{"compound": "Ru thermal ALD process Ru(EtCp)2/H₂ on Ru(101̄5)", "system": "doses: 10 Pa for 2 s then 100 Pa for 10 s, with 5 s purges", "method": "a mean-field microkinetic model on r2SCAN+rVV10//rev-vdW-DF2 (worse than guessing on published processes)", "remark": "this model missed its lab check; every site acts as a step edge in the model; the precursor already loosens a ligand as it lands; the model has no sink for the precursor's carbon, so any that stays limits growth; no growth of Ru; that may be false, as this functional puts deposition too far uphill", "net areal density of Ru atoms added per cycle at 100 °C [atoms/nm²]": 0.00}